DFT results

MoSe$_3$TeW [Pm] / rVV10 / K$_0$: 47 GPa
ScPtAgIn [F-43m] / hybrid DFT (HSE06) / N(E) within ~0.2 eV of E$_F$: 0.402 states/eV per atom / ⟨v$_F$⟩: 7.113 10⁵ m/s / Voigt–Reuss–Hill shear modulus: 38.54 GPa / E$_{VRH}$: 104.7 GPa / c$_{11}$: 144.3 GPa / c$_{12}$: 112.4 GPa